At the PBEsol level, the (010) face of MoPt2-type Pt2V (film thickness 7.6 Å) shows a N(E) within ~0.2 eV of E_F of 1.125 states/eV per atom.
According to r²SCAN, the (010) surface of WP2 (Cmc21) (11.1 Å film) has a N(E) within ~0.2 eV of E_F of 0.320 states/eV per atom.
According to r²SCAN, the (10-10) face of NiAs-type CuSn (film thickness 10.7 Å) (remark: doubtful) has a N(E) within ~0.2 eV of E_F of 0.426 states/eV per atom.
According to PBEsol, the (010) face of P2Zr (Pnma) (film thickness 7.0 Å) has a N(E) within ~0.2 eV of E_F of 0.307 states/eV per atom.